DFT results

We ran r2SCAN on BaMg$_2$Cl$_6$ (#162) and found that its density is 2.69 g/cm³, its energy above competing phases is 24 meV/atom and its cohesive energy is 3.87 eV/atom.
We ran r2SCAN+rVV10 on Ti$_5$Al$_3$N$_3$ (#156) and found that its density is 4.31 g/cm³, its energy above competing phases is 61 meV/atom, its cohesive energy is 5.87 eV/atom and its states at Fermi level is 0.53 per eV per atom.
We ran r2SCAN+rVV10 on Cd2SnGeN4 (Pmn21) and found that its density is 6.91 g/cm³, its energy above competing phases is 72 meV/atom and its cohesive energy is 3.67 eV/atom.
When Y$_4$Rh$_3$ (#220) is calculated with revTPSS, the density is 7.14 g/cm³ and the states at Fermi level is 0.59 per eV per atom.
We ran HSE06 on NiTi$_{11}$O$_{24}$ (#71) and found that its density is 4.40 g/cm³ and its energy above competing phases is 80 meV/atom.
We ran r2SCAN+rVV10 on GdO (P63/mmc) and found that its density is 9.81 g/cm³, its energy above competing phases is 14 meV/atom, its cohesive energy is 6.70 eV/atom and its states at Fermi level is 0.02 per eV per atom.
Measurements on Cu2Sb (P4/nmm) find a density of 8.339 g/cm³. When Cu$_2$Sb (#129) is calculated with r2SCAN, the density is 8.53 g/cm³, the cohesive energy is 3.41 eV/atom and the states at Fermi level is 0.273 per eV per atom.
When CsMoS2 (P-43m) is calculated with r2SCAN, the density is 2.64 g/cm³, the energy above competing phases is 216 meV/atom and the cohesive energy is 3.95 eV/atom.
When CdHfO$_3$ (#148) is calculated with r2SCAN, the density is 8.57 g/cm³, the energy above competing phases is 25 meV/atom and the cohesive energy is 5.95 eV/atom.
Experimentally, AlAs (F-43m) has a cohesive energy of 3.78 eV per atom. Experimentally, AlAs (zincblende, F-43m) has a density of 3.76 g/cm³ (calculated from lattice parameter). When wurtzite AlAs is calculated with r2SCAN+rVV10, the density is 3.72 g/cm³, the energy above competing phases is 6 meV/atom and the cohesive energy is 4.00 eV/atom.
When CuInHfSe$_3$ (#63) is calculated with r2SCAN, the density is 7.05 g/cm³, the energy above competing phases is 74 meV/atom and the cohesive energy is 4.30 eV/atom.
When MoPo2O7 (P21/c) is calculated with r2SCAN, the density is 7.12 g/cm³, the energy above competing phases is 1 meV/atom and the cohesive energy is 4.47 eV/atom.
When Sn$_3$Ta$_7$O$_{20}$ (#15) is calculated with r2SCAN, the density is 8.22 g/cm³, the cohesive energy is 6.80 eV/atom and the states at Fermi level is 0.136 per eV per atom.
When Hf$_2$Pd$_4$Pt$_9$ (#65) is calculated with r2SCAN, the density is 17.96 g/cm³, the cohesive energy is 5.95 eV/atom and the states at Fermi level is 0.961 per eV per atom.
When Ba3As14 (R-3m) is calculated with r2SCAN, the density is 1.96 g/cm³, the energy above competing phases is 154 meV/atom and the cohesive energy is 3.14 eV/atom.
When ThCoGa (#12) is calculated with r2SCAN, the density is 10.39 g/cm³, the cohesive energy is 4.97 eV/atom and the states at Fermi level is 0.456 per eV per atom.